Simulation summary

double perovskite Ba₂LuIrO₆
functional: LDA
density of electronic states g(E) within roughly 0.4 eV on either side of the Fermi level: 0.503 states/eV per atom
spin polarization ratio near the Fermi energy: -13.02 %
highest spin moment of any atom: 0.876 μ_B

SnSi5C3Ge3 (space group Pmm2)
functional: GFN1-xTB (tight binding)
density of electronic states g(E) within roughly 0.4 eV on either side of the Fermi level: 0.107 states/eV per atom

tetragonal Cu₈Ni₄In₃Sn (space group #107)
functional: PBEsol
density of electronic states g(E) within roughly 0.4 eV on either side of the Fermi level: 0.436 states/eV per atom
highest Γ-point phonon frequency of the simulation cell: 239.5 1/cm
excess enthalpy over a mechanical mixture of P4/nmm Cu₂NiSn and P4/nmm Cu₂NiIn: -0.441 meV/atom

rhombohedral Sc₄Cu₂GaAl (space group #166)
functional: BEEF-vdW
density of electronic states g(E) within roughly 0.4 eV on either side of the Fermi level: 0.767 states/eV per atom

β′-Mg₉Si₅, Ru at the Si position (site 1 of 3), on 1 of 10 sublattice sites
functional: HSEsol
density of electronic states g(E) within roughly 0.4 eV on either side of the Fermi level: 0.225 states/eV per atom

monoclinic Cu₂GeSTe₂ (space group #8)
functional: r²SCAN
density of electronic states g(E) within roughly 0.4 eV on either side of the Fermi level: 0.289 states/eV per atom

hexagonal Hf₂Ge (space group #189)
functional: optPBE-vdW
density of electronic states g(E) within roughly 0.4 eV on either side of the Fermi level: 0.552 states/eV per atom

rhombohedral Te₃As₄ (space group #166), neutral Te monovacancy (6-fold site), periodic cell with 49 atoms
functional: HSE06+D3(BJ)
density of electronic states g(E) within roughly 0.4 eV on either side of the Fermi level: 0.323 states/eV per atom